Computed values

formula; space group; method; proportion of states on the magnetic ions at the poorer edge of the DMFT band gap, defined as 0 if the gap is absent or set by a broad band [%]
Fe3GaSn2; P6/mmm; r²SCAN+DMFT at 600 K with a fixed double counting; 0.00